DFT results

Ir adatom on fcc Ir(210), ideal cut; PBEsol + transition-state theory with r2SCAN vibrations (remark: the same calculation in r2SCAN missed its lab check; this ideal face wouldn't be stable in equilibrium); log10[Dd (cm²/s)] across [001] at T = 300 °C -18.1